Calculated properties

We ran r2SCAN on Ca₂Pd₃Ga₄Ge (calcium palladium gallium germanide) [P4̄m2] and found that its ε2 at 3 eV excluding the intraband (Drude) term is 7.4 and its ε2 at 5 eV excluding the intraband (Drude) term is 5.7.
When RhIr [P4/mmm] is calculated with r2SCAN, the ε2 at 3 eV excluding the intraband (Drude) term is 16 and the ε2 at 5 eV excluding the intraband (Drude) term is 3.8.
When Y₃Ni₃Si (yttrium nickel silicide) [C2/m] is calculated with r2SCAN, the ε2 at 3 eV excluding the intraband (Drude) term is 9.9 and the ε2 at 5 eV excluding the intraband (Drude) term is 6.0.
We ran r2SCAN on intermetallic La₄MgIn₁₂ [Im3̄m] and found that its ε2 at 3 eV excluding the intraband (Drude) term is 11 and its ε2 at 5 eV excluding the intraband (Drude) term is 7.7.
We ran r2SCAN on intermetallic NiCu₅Zn₂ [P4/mmm] and found that its ε2 at 3 eV excluding the intraband (Drude) term is 6.5 and its ε2 at 5 eV excluding the intraband (Drude) term is 7.5.
We ran r2SCAN on RhIrSi (rhodium iridium silicide) [F4̄3m] and found that its ε2 at 3 eV excluding the intraband (Drude) term is 7.7 and its ε2 at 5 eV excluding the intraband (Drude) term is 10.
We ran r2SCAN on intermetallic ScMg₂In [P4/mmm] and found that its ε2 at 0.5 eV excluding the intraband (Drude) term is 31, its ε2 at 0.75 eV excluding the intraband (Drude) term is 22, its ε2 at 1 eV excluding the intraband (Drude) term is 19, its ε2 at 1.25 eV excluding the intraband (Drude) term is 18, its ε2 at 1.5 eV excluding the intraband (Drude) term is 16 and its ε2 at 2 eV excluding the intraband (Drude) term is 17.
We ran r2SCAN on TiPTe [Immm] and found that its ε2 at 0.5 eV excluding the intraband (Drude) term is 24, its ε2 at 0.75 eV excluding the intraband (Drude) term is 17, its ε2 at 1 eV excluding the intraband (Drude) term is 25, its ε2 at 1.25 eV excluding the intraband (Drude) term is 24, its ε2 at 1.5 eV excluding the intraband (Drude) term is 19 and its ε2 at 2 eV excluding the intraband (Drude) term is 16.
When La₄PNTe₂ [P2/m] is calculated with r²SCAN+rVV10, the ε2 at 0.5 eV excluding the intraband (Drude) term is 20, the ε2 at 0.75 eV excluding the intraband (Drude) term is 8.2, the ε2 at 1 eV excluding the intraband (Drude) term is 9.4, the ε2 at 1.25 eV excluding the intraband (Drude) term is 9.9, the ε2 at 1.5 eV excluding the intraband (Drude) term is 5.5 and the ε2 at 2 eV excluding the intraband (Drude) term is 3.2.
When Ta₅CuS (tantalum copper sulfide) [F4̄3m] is calculated with r2SCAN, the ε2 at 0.5 eV excluding the intraband (Drude) term is 78, the ε2 at 0.75 eV excluding the intraband (Drude) term is 43, the ε2 at 1 eV excluding the intraband (Drude) term is 35, the ε2 at 1.25 eV excluding the intraband (Drude) term is 35, the ε2 at 1.5 eV excluding the intraband (Drude) term is 27 and the ε2 at 2 eV excluding the intraband (Drude) term is 22.
When Ca4IrSn8 [Pmm2] is calculated with r2SCAN, the ε2 at 0.5 eV excluding the intraband (Drude) term is 108, the ε2 at 0.75 eV excluding the intraband (Drude) term is 69, the ε2 at 1 eV excluding the intraband (Drude) term is 50, the ε2 at 1.25 eV excluding the intraband (Drude) term is 38, the ε2 at 1.5 eV excluding the intraband (Drude) term is 26 and the ε2 at 2 eV excluding the intraband (Drude) term is 15.
We ran r2SCAN on Ca2Ni4GaSi3 [P-4m2] and found that its ε2 at 3 eV excluding the intraband (Drude) term is 7.0 and its ε2 at 5 eV excluding the intraband (Drude) term is 7.1.
We ran r2SCAN on intermetallic Zr₁₂ZnIn₃ [P4/mmm] and found that its ε2 at 3 eV excluding the intraband (Drude) term is 15 and its ε2 at 5 eV excluding the intraband (Drude) term is 5.5.
We ran r2SCAN on Ba2Ag3P4 [Ibam] and found that its ε2 at 0.5 eV excluding the intraband (Drude) term is 8.9, its ε2 at 0.75 eV excluding the intraband (Drude) term is 3.5, its ε2 at 1 eV excluding the intraband (Drude) term is 2.6, its ε2 at 1.25 eV excluding the intraband (Drude) term is 4.1, its ε2 at 1.5 eV excluding the intraband (Drude) term is 4.6 and its ε2 at 2 eV excluding the intraband (Drude) term is 5.6.
When LaMgPt₂P₂ (lanthanum magnesium platinum phosphide) [P3̄m1] is calculated with r2SCAN, the ε2 at 0.5 eV excluding the intraband (Drude) term is 24, the ε2 at 0.75 eV excluding the intraband (Drude) term is 29, the ε2 at 1 eV excluding the intraband (Drude) term is 28, the ε2 at 1.25 eV excluding the intraband (Drude) term is 17, the ε2 at 1.5 eV excluding the intraband (Drude) term is 12 and the ε2 at 2 eV excluding the intraband (Drude) term is 10.
When Y3Te2S2 [C2/m] is calculated with r²SCAN+rVV10, the ε2 at 0.5 eV excluding the intraband (Drude) term is 9.4, the ε2 at 0.75 eV excluding the intraband (Drude) term is 4.5, the ε2 at 1 eV excluding the intraband (Drude) term is 2.5, the ε2 at 1.25 eV excluding the intraband (Drude) term is 3.3, the ε2 at 1.5 eV excluding the intraband (Drude) term is 2.3 and the ε2 at 2 eV excluding the intraband (Drude) term is 1.0.